Computed values

C34H22S4 (space group C2/m), at 1.5 GPa
functional: HSE06+D3(BJ)
theoretical bandgap: 1.08 eV

HfGeO4 (space group Cmmm), -3.6% biaxial strain in the (100) plane
functional: HSE06
theoretical bandgap: 3.56 eV

gold(III) chloride (space group P2_1/c, No. 14)
functional: evGW@r²SCAN
theoretical bandgap: 4.45 eV

C38H22 (space group P21/c), at 2 GPa
functional: GW (G0W0 from r²SCAN)
theoretical bandgap: 2.33 eV

LiNb13O33 (space group C2/m), +1.5% shear strain between [100] and [010]
functional: HISS
remark: doubtful: the cells may differ in a second way, such as a distortion that only some of them made, so their differences needn't come from the stated change
theoretical bandgap: 3.98 eV

Al2CoCuPt2Ti2 (space group P-4m2, No. 115), sheared by +1.5% between the [001] and [100] axes
functional: PBEsol
remark: not the ground state
theoretical bandgap: 0.00 eV

PtRh4 (space group I4/m, No. 87)
functional: r2SCAN
theoretical bandgap: 0.00 eV

Sr2AlTaO6 (space group P4/mmm), P4/mmm order with 33% unlike pairs
functional: r2SCAN
theoretical bandgap: 1.42 eV

Cu5Zn2Al (space group I4/mmm)
functional: vdW-DF3-opt2
theoretical bandgap: 0.00 eV

TiRu2Pt (space group P4/mmm)
functional: PBEsol+DMFT
theoretical bandgap: 0.00 eV

PbSe5Sr4 (space group I4/mmm, No. 139)
functional: PBEsol
theoretical bandgap: 1.22 eV

SrAu2GeS4 (space group I222)
functional: r2SCAN
theoretical bandgap: 1.26 eV

C2N2S2Se (space group Pnma, No. 62), +2.4% biaxial strain parallel to (001)
functional: HISS
theoretical bandgap: 3.71 eV

BrCs2F2I3 (space group I4mm, No. 107)
functional: r²SCAN+D3(BJ)
theoretical bandgap: 1.73 eV

GaIn6Sb7 (space group R3, No. 146)
functional: PBEsol+D3(BJ)
theoretical bandgap: 0.00 eV

Sr2Ca4SeTe5 (space group C2/m), -2% uniaxial strain along [010]
functional: HSE06
theoretical bandgap: 2.31 eV

Al2CdCu4Te8Zn (space group Amm2, No. 38), +0.5% biaxial strain parallel to (001)
functional: PBEsol
theoretical bandgap: 0.00 eV

MgPbSnTe3 (space group Imm2, No. 44)
functional: HSE06
theoretical bandgap: 0.36 eV

Br3F (space group Cmc2_1, No. 36), at p = 4 GPa
functional: sX-LDA
theoretical bandgap: 2.08 eV

MnSn2Zr6 (space group P-62m, No. 189), at p = 6 GPa
functional: HSE06
theoretical bandgap: 0.00 eV

IrRu3Zr2 (space group R-3m, No. 166), +0.75% biaxial strain parallel to (0001)
functional: HSE06
theoretical bandgap: 0.00 eV

NiTi austenite, at p = 4 GPa
functional: HSE06
theoretical bandgap: 0.00 eV
lab value: NiTi (austenite, Pm-3m) at ambient pressure: band gap 0 eV (metallic, no gap)

Hf4BC3 (space group Pm-3m), +2.4% uniaxial strain along [111]
functional: MS2
theoretical bandgap: 0.00 eV

C2NSi3W6 (space group P2, No. 3), +0.5% biaxial strain parallel to (001)
functional: r2SCAN
theoretical bandgap: 0.00 eV